Relaxed structures from a DFT study of these cases:
- N on O's site near the interface of amorphous HfO2 on amorphous InGaZn4O7
- N on O's site with added H near the interface of amorphous HfO2 on amorphous InGaZn4O7

They can include metastable forms and reference structures, such as a clean host or a free molecule. Learned potentials proposed many of the starting structures, and made any amorphous part.

A periodic cell (Ga11Hf40In11NO156Zn44, charge +5), relaxed in r2SCAN:
263
Lattice="11 0 0 0 11 0 0 0 26.5684" pbc="T T T"
O 4.348 8.545 0.201
O 10.934 7.115 0.598
In 1.425 2.483 0.834
O 2.827 6.435 0.835
O 9.675 9.492 0.858
O 6.726 8.887 0.975
Zn 0.149 10.739 1.001
Zn 7.367 7.054 1.122
O 6.21 5.504 1.337
Zn 5.89 1.755 1.433
O 1.097 4.42 1.443
Zn 2.824 8.361 1.504
O 5.162 10.945 1.524
O 1.829 9.956 1.607
In 7.938 10.457 1.605
O 10.834 1.499 1.977
Zn 4.503 5.988 2.027
Zn 10.146 8.021 2.141
Zn 3.325 0.07 2.151
O 7.744 1.366 2.389
O 2.585 1.89 2.521
O 5.348 3.243 2.516
Zn 5.472 9.096 2.555
O 8.901 4.011 2.653
Zn 6.936 4.278 2.697
Zn 1.738 5.596 2.712
Ga 9.291 2.25 2.775
O 8.537 7.115 2.779
O 4.199 7.713 2.954
Zn 0.971 1.669 3.645
O 3.429 5.295 3.645
O 7.082 9.823 3.594
In 3.777 3.133 3.807
O 0.334 6.222 3.928
O 10.292 9.037 3.96
O 4.064 10.538 3.964
In 9.157 5.526 4.093
Zn 8.174 8.441 4.31
Zn 5.885 0.182 4.368
O 10.052 1.765 4.485
O 7.16 4.842 4.601
Ga 3.632 6.97 4.701
O 2.212 8.322 4.701
Ga 0.442 7.861 4.822
Zn 10.268 10.821 4.795
O 5.188 2.018 4.98
O 1.894 3.076 5.018
Ga 2.817 10.014 5.14
O 1.335 0.223 5.16
Zn 6.502 3.322 5.493
Zn 1.1 4.886 5.47
O 8.394 7.066 5.655
O 5.122 7.35 5.719
O 10.178 4.635 5.885
Zn 6.561 6.088 6.065
Zn 9.668 2.763 6.185
O 2.492 6.049 6.17
Ga 1.624 1.733 6.28
O 9.096 10.517 6.283
O 6.114 10.793 6.357
O 0.041 7.664 6.618
Zn 4.932 1.357 6.768
O 7.813 2.383 6.769
Zn 5.423 8.938 6.791
O 5.407 4.466 6.859
O 3.487 9.662 6.863
Ga 7.721 0.489 7.004
O 3.072 1.317 7.29
In 9.506 6.215 7.262
Zn 9.755 9.096 7.3
O 0.235 2.122 7.415
Zn 3.791 5.301 7.465
Zn 1.856 7.395 7.576
O 0.595 10.086 7.849
O 7.656 5.505 7.983
N 1.59 9.417 8.187
O 6.261 8.333 8.435
Ga 3.046 10.756 8.397
In 6.621 3.692 8.464
O 5.3 2.053 8.553
O 10.827 5.604 8.721
O 3.402 6.943 8.74
O 7.623 0.294 8.805
Zn 0.69 3.908 8.788
O 2.616 4.209 8.849
O 9.31 8.316 8.954
Ga 0.29 1.186 9.157
Zn 3.419 2.495 9.201
O 2.065 0.899 9.632
In 6.824 6.552 9.611
Zn 4.58 8.339 9.671
O 4.296 10.334 9.694
Zn 5.828 0.701 9.817
O 10.644 2.725 9.899
In 7.635 9.428 9.88
O 10.108 0.07 9.988
O 5.383 4.997 10.017
Zn 8.448 1.459 10.367
O 7.428 3.194 10.433
In 3.324 5.61 10.421
Ga 10.361 6.092 10.43
In 10.759 9.194 10.513
O 0.641 7.373 10.781
O 8.52 6.214 10.875
O 4.096 2.192 11.036
O 6.28 8.105 10.961
O 7.049 0.128 11.222
Zn 5.632 3.459 11.39
In 3.307 0.113 11.544
O 3.77 7.435 11.507
Zn 8.542 4.363 11.62
O 8.958 9.061 11.606
O 10.566 4.726 11.693
Zn 10.839 2.744 11.814
O 1.506 9.973 11.816
Zn 2.049 8.111 12.047
O 2.469 4.787 12.158
O 9.156 1.716 12.314
Zn 2.808 2.789 12.442
Zn 9.176 10.797 12.384
Zn 8.256 7.465 12.533
Ga 5.178 8.091 12.595
O 4.734 9.896 12.595
O 1.075 1.937 13
Zn 6.368 10.909 13.026
Zn 0.639 5.52 13.115
O 5.167 4.063 13.194
O 3.728 1.064 13.447
O 6.516 7.064 13.415
O 8.237 4.195 13.535
O 1.418 7.248 13.64
Zn 0.987 10.997 13.715
O 6.577 1.714 13.845
Zn 3.541 5.063 13.824
Ga 8.306 2.375 13.888
O 9.54 6.751 13.854
O 10.189 10.082 13.9
Zn 6.525 5.141 13.961
Zn 10.723 8.212 14.271
O 7.175 9.626 14.282
O 2.959 3.253 14.46
O 10.956 4.358 14.63
O 4.494 8.223 14.594
Zn 4.052 10.354 14.579
Hf 4.831 2.293 14.733
O 2.166 9.827 14.832
Hf 1.128 2.768 15.039
O 9.329 1.584 15.194
Hf 9.284 5.338 15.32
Hf 2.559 7.801 15.338
Hf 8.73 10.361 15.416
O 3.031 5.839 15.506
Hf 6.518 7.881 15.51
O 0.954 0.93 15.648
O 7.268 5.944 15.615
O 4.745 0.709 16.007
O 5.082 3.843 16.059
O 0.607 8.005 16.07
O 8.475 8.377 16.124
O 8.204 3.814 16.209
O 7.522 0.511 16.55
O 10.232 10.057 16.693
O 1.823 3.384 16.857
Hf 1.316 10.312 16.87
O 5.347 6.577 17.001
O 5.842 9.125 16.968
O 9.823 6.029 17.136
O 2.902 8.789 17.116
Hf 8.734 2.123 17.195
Hf 3.369 4.719 17.205
Hf 6.588 4.746 17.367
Hf 10.123 8.026 17.472
Hf 5.821 0.079 17.658
O 1.952 0.715 18.102
O 10.225 3.507 18.092
Hf 4.452 7.938 18.166
O 10.134 1.035 18.313
O 7.22 2.865 18.297
O 2.972 6.288 18.433
Hf 0.912 2.32 18.527
O 4.881 4.287 18.532
O 0.405 9.335 18.609
O 7.669 5.85 18.761
O 8.774 8.624 18.941
O 7.448 0.236 19.009
O 4.705 9.88 18.958
O 5.083 1.493 19.218
Hf 9.55 5.128 19.208
O 2.297 3.82 19.262
O 0.241 6.798 19.341
Hf 9.305 10.578 19.556
O 5.572 7.406 19.843
Hf 4.162 3.228 20.102
Hf 1.799 5.661 20.165
Hf 7.158 1.967 20.255
Hf 7.619 7.636 20.275
O 8.606 3.617 20.374
Hf 1.038 8.764 20.386
O 0.593 1.988 20.522
O 2.368 10.297 20.559
Hf 4.332 10.951 20.561
O 8.93 1.11 20.828
O 10.901 4.658 20.779
O 2.65 7.545 20.814
O 8.92 6.359 20.992
O 10.826 10.312 21.038
O 5.884 3.374 21.122
O 3.303 1.655 21.174
O 3.576 4.998 21.246
O 8.297 9.494 21.294
O 6.141 0.497 21.436
Hf 9.965 2.717 21.564
Hf 4.662 7.327 21.689
Hf 1.554 0.704 21.817
O 4.674 9.4 21.899
O 10.927 7.934 22.073
O 6.684 7.932 22.166
O 1.364 5.857 22.39
Hf 10.185 5.881 22.502
O 7.883 2.496 22.723
O 5.781 5.839 22.682
Hf 6.568 9.988 22.685
Hf 9.859 9.803 22.835
O 10.815 1.112 22.955
O 1.717 3.214 22.978
Hf 6.505 4 22.961
O 1.607 9.69 22.98
O 10.293 3.888 23.215
Hf 2.95 4.653 23.189
O 3.57 7.142 23.422
Hf 1.559 7.685 23.415
O 8.272 5.393 23.527
O 4.606 3.432 23.639
O 8.259 10.807 23.588
O 2.377 0.949 23.758
O 8.845 8.164 23.763
Hf 7.075 7.041 24.118
O 5.706 0.562 24.244
Hf 0.524 2.413 24.477
O 10.989 6.684 24.525
O 6.046 8.845 24.522
Hf 7.705 1.399 24.672
O 10.763 9.635 24.731
Hf 4.045 1.815 24.834
Zn 9.074 4.028 24.842
O 7.133 3.488 25
O 2.489 5.553 24.984
Hf 1.822 10.385 24.962
O 9.497 2.077 25.135
O 5.567 6.079 25.306
O 2.154 8.368 25.258
Hf 3.849 7.075 25.547
O 2.39 2.828 25.599
Hf 9.838 8.066 25.634
O 10.935 4.043 25.703
O 3.64 10.968 25.773
O 8.168 6.988 25.923
O 0.794 0.829 26.021
Hf 5.523 10.102 26.082
O 7.252 0.31 26.34
Zn 5.891 4.378 26.284
Hf 0.975 5.602 26.34
O 5.143 2.573 26.371

A periodic cell (Ga11Hf40In11NO156Zn44, charge +5), relaxed in r2SCAN:
263
Lattice="11 0 0 0 11 0 0 0 26.5684" pbc="T T T"
O 4.379 8.554 0.203
O 10.948 7.116 0.605
In 1.434 2.491 0.842
O 2.853 6.444 0.82
O 9.703 9.499 0.859
O 6.772 8.898 0.961
Zn 0.181 10.74 1.021
Zn 7.392 7.054 1.133
O 6.244 5.49 1.327
Zn 5.919 1.771 1.448
O 1.117 4.431 1.449
Zn 2.861 8.36 1.518
O 5.195 10.951 1.535
O 1.866 9.959 1.602
In 7.97 10.478 1.6
O 10.865 1.506 1.997
Zn 4.512 5.952 1.973
Zn 3.353 0.085 2.139
Zn 10.146 8.019 2.145
O 7.788 1.391 2.365
O 2.599 1.901 2.528
Zn 5.527 9.086 2.529
O 5.397 3.234 2.574
O 8.937 4.049 2.682
Zn 6.973 4.302 2.713
Zn 1.71 5.597 2.747
Ga 9.323 2.286 2.771
O 8.537 7.139 2.801
O 4.283 7.688 2.919
O 3.445 5.275 3.584
O 7.096 9.852 3.599
Zn 0.997 1.699 3.68
In 3.777 3.133 3.815
O 0.326 6.244 3.947
O 10.31 9.068 3.952
O 4.045 10.548 3.974
In 9.176 5.564 4.144
Zn 8.212 8.494 4.341
Zn 5.859 0.168 4.372
O 10.062 1.815 4.492
O 2.236 8.276 4.527
O 7.189 4.857 4.632
Ga 3.702 6.937 4.629
Ga 0.461 7.89 4.813
Zn 10.238 10.864 4.762
O 5.164 2.003 5.002
O 1.93 3.033 5.104
Ga 2.762 9.959 5.064
O 1.329 0.217 5.153
Zn 6.477 3.329 5.46
Zn 1.111 4.871 5.524
O 8.481 7.116 5.666
O 5.174 7.321 5.686
O 10.197 4.745 5.944
Zn 9.627 2.88 6.149
O 2.581 6.031 6.08
Zn 6.624 6.083 6.113
O 9.055 10.52 6.233
Ga 1.558 1.664 6.362
O 6.034 10.773 6.373
O 0.27 7.871 6.666
Zn 4.874 1.379 6.771
O 7.793 2.385 6.754
Zn 5.486 8.882 6.759
O 3.302 9.361 6.803
O 5.413 4.44 6.86
Ga 7.68 0.476 6.968
Zn 2.14 7.559 7.324
O 3.01 1.211 7.434
O 0.166 2.298 7.385
In 9.54 6.459 7.362
Zn 10.057 9.364 7.359
Zn 3.804 5.289 7.451
O 0.475 10.685 7.945
O 7.652 5.561 7.965
Ga 3.051 10.497 8.217
In 6.678 3.689 8.423
O 6.265 8.334 8.445
O 5.315 2.067 8.529
Zn 0.633 3.92 8.681
O 3.396 7 8.708
O 7.58 0.261 8.761
O 2.584 4.223 8.786
O 10.766 5.606 8.76
O 9.395 8.351 8.843
N 1.335 10.259 9.032
Ga 10.884 1.21 9.079
Zn 3.477 2.562 9.096
In 6.778 6.525 9.632
O 4.202 10.32 9.639
O 1.606 0.547 9.724
Zn 5.773 0.6 9.693
Zn 4.606 8.337 9.704
O 10.612 2.792 9.893
In 7.711 9.417 9.873
O 5.288 5 9.985
O 9.869 0.119 10.209
O 7.345 3.221 10.444
In 3.221 5.654 10.384
In 10.862 9.2 10.422
Zn 8.241 1.452 10.499
Ga 10.356 6.062 10.481
O 3.895 2.139 10.943
O 8.494 6.2 10.871
O 0.633 7.329 10.868
O 6.283 8.108 10.963
O 6.917 0.093 11.171
Zn 5.508 3.47 11.334
O 3.755 7.441 11.496
In 3.307 0.067 11.569
Zn 8.497 4.361 11.648
O 9.016 9.014 11.57
O 10.518 4.702 11.746
Zn 10.781 2.719 11.806
O 1.527 9.96 11.958
O 2.436 4.791 12.137
Zn 2.036 8.088 12.105
Zn 9.376 10.799 12.291
O 9.093 1.727 12.352
Zn 2.725 2.782 12.428
Zn 8.265 7.471 12.529
Ga 5.175 8.069 12.599
O 4.726 9.871 12.616
O 1.016 1.927 13.013
Zn 6.39 10.883 13.011
Zn 0.602 5.519 13.138
O 5.127 4.032 13.164
O 3.722 1.071 13.423
O 6.513 7.039 13.407
O 8.2 4.192 13.563
O 1.419 7.218 13.696
Zn 1.02 10.97 13.741
Zn 3.499 5.047 13.809
O 6.561 1.689 13.86
Ga 8.28 2.372 13.927
O 9.538 6.742 13.863
O 10.196 10.072 13.904
Zn 6.482 5.119 13.959
Zn 10.723 8.203 14.274
O 7.152 9.599 14.28
O 2.918 3.241 14.45
O 4.484 8.185 14.601
Zn 4.065 10.342 14.588
Hf 4.807 2.28 14.716
O 10.934 4.352 14.657
O 2.194 9.811 14.885
Hf 1.091 2.751 15.042
O 9.341 1.586 15.212
Hf 9.262 5.332 15.329
Hf 2.563 7.78 15.378
Hf 8.714 10.358 15.384
O 3.029 5.814 15.511
Hf 6.5 7.864 15.506
O 0.958 0.901 15.648
O 7.249 5.927 15.616
O 4.732 0.703 16.006
O 5.076 3.836 16.042
O 0.599 8.036 16.093
O 8.468 8.369 16.11
O 8.2 3.798 16.226
O 7.505 0.51 16.52
O 10.196 10.069 16.694
O 1.813 3.359 16.858
Hf 1.296 10.289 16.878
O 5.346 6.57 17.011
O 5.827 9.118 16.957
O 9.817 6.029 17.146
Hf 8.726 2.097 17.208
Hf 3.366 4.689 17.199
O 2.883 8.764 17.168
Hf 6.584 4.733 17.371
Hf 10.084 8.032 17.46
Hf 5.822 0.072 17.649
O 1.953 0.698 18.101
O 10.229 3.496 18.1
Hf 4.456 7.925 18.182
O 10.151 1.031 18.315
O 7.218 2.862 18.307
O 2.976 6.259 18.427
Hf 0.918 2.309 18.532
O 4.881 4.263 18.525
O 0.336 9.356 18.632
O 7.669 5.832 18.769
O 8.742 8.617 18.931
O 7.479 0.248 18.979
O 4.734 9.865 18.967
O 5.089 1.478 19.218
Hf 9.551 5.114 19.212
O 2.307 3.802 19.263
O 0.27 6.811 19.369
Hf 9.328 10.557 19.553
O 5.582 7.388 19.85
Hf 4.171 3.213 20.104
Hf 1.821 5.653 20.16
Hf 7.172 1.954 20.254
Hf 7.623 7.621 20.28
O 8.617 3.608 20.377
Hf 1.04 8.74 20.379
O 0.608 1.975 20.529
O 2.377 10.281 20.547
Hf 4.343 10.938 20.561
O 8.95 1.099 20.819
O 10.914 4.648 20.778
O 2.678 7.541 20.789
O 8.94 6.353 20.989
O 10.845 10.303 21.049
O 5.895 3.362 21.121
O 3.314 1.64 21.18
O 3.592 4.99 21.244
O 8.315 9.486 21.292
O 6.158 0.483 21.428
Hf 9.979 2.706 21.568
Hf 4.672 7.327 21.693
Hf 1.568 0.683 21.82
O 4.687 9.396 21.906
O 10.942 7.936 22.082
O 6.697 7.928 22.17
O 1.383 5.865 22.387
Hf 10.21 5.872 22.495
O 7.903 2.491 22.715
O 5.793 5.834 22.684
Hf 6.585 9.983 22.685
Hf 9.871 9.803 22.838
O 10.831 1.109 22.958
O 1.737 3.227 22.991
Hf 6.522 3.998 22.953
O 1.643 9.691 22.988
O 10.313 3.884 23.215
Hf 2.975 4.663 23.191
O 3.579 7.142 23.421
Hf 1.568 7.688 23.429
O 8.293 5.396 23.521
O 4.626 3.434 23.643
O 8.273 10.81 23.583
O 2.385 0.958 23.767
O 8.852 8.174 23.774
Hf 7.093 7.038 24.124
O 5.723 0.565 24.246
Hf 0.547 2.413 24.479
O 0.002 6.684 24.532
O 6.061 8.845 24.522
Hf 7.724 1.404 24.667
O 10.788 9.627 24.725
Hf 4.062 1.823 24.845
Zn 9.097 4.032 24.842
O 7.155 3.49 24.99
O 2.505 5.56 24.984
Hf 1.843 10.389 24.972
O 9.517 2.081 25.135
O 5.584 6.08 25.308
O 2.174 8.372 25.267
Hf 3.869 7.086 25.547
O 2.409 2.829 25.612
Hf 9.853 8.069 25.641
O 10.959 4.044 25.709
O 3.662 10.974 25.78
O 8.187 6.98 25.928
O 0.808 0.829 26.029
Hf 5.549 10.111 26.078
O 7.276 0.315 26.333
Zn 5.921 4.375 26.275
Hf 0.996 5.608 26.345
O 5.159 2.577 26.384

A periodic cell (Ga11Hf40In11NO156Zn44, charge +4, net moment 1 μB), relaxed in r2SCAN:
263
Lattice="11 0 0 0 11 0 0 0 26.5684" pbc="T T T"
O 4.355 8.557 0.219
O 10.933 7.117 0.604
In 1.415 2.489 0.834
O 9.685 9.504 0.85
O 2.824 6.456 0.85
O 6.756 8.91 0.955
Zn 0.16 10.748 1.005
Zn 7.385 7.07 1.123
Zn 5.91 1.759 1.428
O 1.095 4.429 1.445
O 6.225 5.527 1.35
Zn 2.825 8.381 1.51
O 1.828 9.97 1.639
In 7.954 10.48 1.598
O 5.15 10.953 1.552
O 10.831 1.512 1.986
Zn 4.506 6.002 2.004
Zn 10.147 8.035 2.138
Zn 3.323 0.077 2.201
O 7.761 1.381 2.394
O 2.583 1.911 2.526
O 5.364 3.256 2.505
Zn 5.503 9.093 2.517
O 8.901 4.038 2.688
Zn 6.937 4.308 2.72
Zn 1.742 5.613 2.705
Ga 9.295 2.277 2.788
O 8.541 7.139 2.799
O 4.231 7.729 2.945
Zn 0.974 1.696 3.647
O 3.444 5.302 3.618
O 7.071 9.843 3.59
In 3.789 3.146 3.795
O 0.341 6.232 3.935
O 10.301 9.055 3.95
O 4.017 10.598 4.044
In 9.171 5.561 4.121
Zn 8.185 8.483 4.315
Zn 5.862 0.178 4.372
O 10.054 1.806 4.499
O 7.175 4.907 4.632
O 2.225 8.329 4.643
Ga 3.67 6.978 4.668
Ga 0.454 7.88 4.811
Zn 10.263 10.85 4.779
O 5.215 2.049 4.966
O 1.902 3.093 5.04
O 1.29 0.232 5.137
Ga 2.769 10.017 5.184
Zn 6.508 3.368 5.485
Zn 1.117 4.918 5.481
O 8.469 7.15 5.7
O 5.146 7.374 5.709
O 10.194 4.679 5.919
O 2.545 6.08 6.123
Zn 6.585 6.127 6.12
Zn 9.654 2.806 6.195
O 9.005 10.505 6.191
Ga 1.585 1.731 6.275
O 6.05 10.8 6.379
O 0.147 7.742 6.635
Zn 4.907 1.413 6.742
O 7.798 2.397 6.763
Zn 5.387 8.947 6.807
O 5.388 4.466 6.856
O 3.294 9.461 6.938
Ga 7.68 0.501 6.981
O 3.054 1.185 7.19
Zn 9.664 9.076 7.189
In 9.537 6.272 7.316
O 0.213 2.139 7.426
Zn 2.074 7.621 7.396
Zn 3.768 5.299 7.462
O 0.467 10.242 7.791
O 7.635 5.534 7.959
O 6.25 8.341 8.436
Ga 2.955 10.695 8.357
O 5.253 2.061 8.539
In 6.589 3.706 8.463
N 1.177 9.498 8.519
Zn 0.681 3.896 8.75
O 3.386 6.975 8.726
O 7.637 0.292 8.78
O 2.61 4.198 8.817
O 10.76 5.551 8.776
O 9.29 8.31 8.871
Ga 0.23 1.189 9.198
Zn 3.379 2.474 9.212
O 2.034 0.894 9.558
In 6.81 6.548 9.62
Zn 5.778 0.662 9.747
Zn 4.575 8.335 9.691
O 4.224 10.311 9.652
O 10.657 2.75 9.918
In 7.633 9.424 9.876
O 5.344 5.003 9.999
O 10.098 0.085 10.131
Zn 8.353 1.449 10.406
O 7.386 3.204 10.427
In 3.273 5.628 10.403
In 10.786 9.129 10.408
Ga 10.344 6.034 10.486
O 8.496 6.197 10.888
O 0.607 7.311 10.869
O 4.059 2.171 11.033
O 6.265 8.1 10.958
O 6.968 0.12 11.169
Zn 5.584 3.46 11.378
O 3.756 7.427 11.507
In 3.326 0.089 11.558
Zn 8.494 4.352 11.648
O 8.974 9.044 11.555
Zn 10.808 2.736 11.836
O 10.522 4.696 11.759
O 1.526 9.974 11.822
O 2.451 4.774 12.136
Zn 2.038 8.116 12.072
O 9.118 1.713 12.31
Zn 9.367 10.8 12.288
Zn 2.774 2.773 12.441
Zn 8.273 7.485 12.548
Ga 5.172 8.069 12.607
O 4.744 9.876 12.596
O 1.054 1.923 13.004
Zn 6.401 10.877 13.003
Zn 0.614 5.527 13.145
O 5.156 4.052 13.186
O 6.524 7.044 13.406
O 3.714 1.043 13.455
O 8.217 4.177 13.558
O 1.442 7.228 13.66
Zn 1.025 10.976 13.723
O 6.568 1.687 13.842
Zn 3.523 5.052 13.804
Ga 8.292 2.356 13.902
O 9.55 6.746 13.868
O 10.217 10.06 13.865
Zn 6.51 5.126 13.975
Zn 10.752 8.201 14.291
O 7.186 9.598 14.262
O 2.949 3.245 14.452
O 4.5 8.198 14.594
Zn 4.063 10.33 14.587
Hf 4.82 2.27 14.724
O 10.951 4.352 14.656
O 2.178 9.794 14.853
Hf 1.124 2.756 15.046
O 9.34 1.572 15.191
Hf 9.282 5.333 15.347
Hf 2.561 7.774 15.373
Hf 8.748 10.355 15.379
O 3.05 5.813 15.501
Hf 6.514 7.869 15.508
O 0.978 0.914 15.637
O 7.265 5.932 15.62
O 4.753 0.699 16.013
O 5.089 3.822 16.052
O 0.625 7.926 16.091
O 8.458 8.375 16.123
O 8.21 3.801 16.223
O 7.54 0.485 16.543
O 10.264 10.016 16.608
O 1.831 3.362 16.859
Hf 1.321 10.312 16.88
O 5.354 6.567 17.009
O 5.833 9.116 16.958
O 2.901 8.781 17.149
Hf 8.748 2.1 17.21
Hf 3.377 4.69 17.196
O 9.805 6.043 17.156
Hf 6.594 4.725 17.374
Hf 10.098 8.051 17.446
Hf 5.84 0.067 17.657
O 1.948 0.716 18.107
O 10.239 3.521 18.082
Hf 4.46 7.924 18.177
O 10.136 1.032 18.314
O 7.229 2.847 18.306
O 2.981 6.263 18.417
Hf 0.899 2.313 18.536
O 4.886 4.262 18.529
O 0.352 9.371 18.614
O 7.665 5.821 18.773
O 8.765 8.629 18.942
O 7.466 0.238 19.009
O 4.737 9.864 18.964
O 5.087 1.478 19.222
Hf 9.55 5.105 19.205
O 2.306 3.802 19.269
O 0.284 6.829 19.377
Hf 9.333 10.589 19.557
O 5.587 7.395 19.85
Hf 4.168 3.208 20.103
Hf 1.822 5.653 20.159
Hf 7.174 1.947 20.27
Hf 7.632 7.634 20.285
O 8.614 3.597 20.385
Hf 1.033 8.731 20.365
O 0.602 1.977 20.536
O 2.374 10.274 20.54
Hf 4.336 10.935 20.558
O 10.915 4.655 20.769
O 2.678 7.544 20.78
O 8.933 1.076 20.867
O 8.935 6.355 20.993
O 10.847 10.299 21.049
O 5.891 3.369 21.122
O 3.308 1.634 21.182
O 3.595 5.005 21.236
O 8.309 9.476 21.306
O 6.143 0.481 21.44
Hf 9.967 2.693 21.569
Hf 4.666 7.322 21.689
Hf 1.562 0.669 21.81
O 4.676 9.394 21.906
O 10.932 7.939 22.083
O 6.682 7.927 22.175
O 1.379 5.876 22.387
Hf 10.212 5.855 22.487
O 7.868 2.491 22.748
O 5.753 5.835 22.708
Hf 6.565 9.98 22.693
Hf 9.845 9.795 22.823
O 10.835 1.112 22.963
O 1.774 3.258 23.021
Hf 6.514 4 22.958
O 1.653 9.691 22.987
O 10.307 3.879 23.205
Hf 2.998 4.69 23.192
O 3.561 7.156 23.425
Hf 1.55 7.698 23.429
O 8.264 5.376 23.535
O 4.629 3.428 23.646
O 8.256 10.794 23.608
O 2.373 0.96 23.763
O 8.838 8.16 23.77
Hf 7.073 7.03 24.116
O 5.706 0.554 24.25
Hf 0.558 2.429 24.458
O 10.992 6.673 24.534
O 6.033 8.838 24.535
Hf 7.711 1.407 24.659
O 10.777 9.615 24.711
Hf 4.036 1.816 24.815
Zn 9.09 4.029 24.84
O 7.136 3.489 25.035
O 2.513 5.56 25.005
Hf 1.823 10.392 24.964
O 9.502 2.084 25.13
O 5.565 6.088 25.323
O 2.151 8.374 25.278
Hf 3.856 7.1 25.548
O 2.417 2.82 25.628
Hf 9.838 8.061 25.629
O 10.953 4.042 25.703
O 3.643 10.972 25.775
O 8.176 6.975 25.923
O 0.791 0.831 26.021
Hf 5.527 10.115 26.084
Zn 5.896 4.4 26.303
Hf 0.982 5.61 26.339
O 7.233 0.349 26.357
O 5.167 2.59 26.355
